DFT results

GAM run on TiNbAlN (P-6m2), (11-20) surface, 6.0 Å film (remark: doubtful: it includes the strain energy of another functional's geometry) finished: γ_surf = 2.56 J/m²
optB88-vdW run on W₄S₆TeSe (No. 6) finished: E_form = -0.90 eV per atom
optPBE-vdW run on V2NbTa2C5 (I4/mmm) finished: calculated band gap = 0.00 eV
GGA-PBEsol run on TaPt₃Ni (No. 15), (001) surface, film thickness 8.9 Å finished: average DOS within approximately ±0.2 eV of the Fermi level = 1.025 states/eV per atom
rev-vdW-DF2 run on Ir₄InSe₈ (No. 119) finished: average DOS within approximately ±0.4 eV of the Fermi level = 0.504 states/eV per atom
r²SCAN run on ScSbTe (No. 62), (010) surface, film thickness 6.1 Å finished: mean nearest-neighbour (NN) spacing = 2.970 Å, slab thickness between the outermost nuclei = 4.850 Å, shortest interatomic distance d_min = 2.946 Å
r²SCAN run on Sc₄Zr₃TiCo₈ (No. 221) (remark: doubtful) finished: ΔH_mix relative to ScTiCo₂ (Fm3̄m) and ScZrCo₂ (Fm3̄m) = 7.135 meV per atom, Voigt-Reuss-Hill Poisson ratio ν_VRH = 0.244, polycrystalline longitudinal sound velocity = 5.860 km s⁻¹, polycrystalline transverse sound velocity = 3.408 km s⁻¹, θD from elastic constants = 450.6 K
r²SCAN run on GeSi₃ (No. 122), (110) surface, 15.5-Å-thick slab passivated with hydrogen finished: EA = 3.59 eV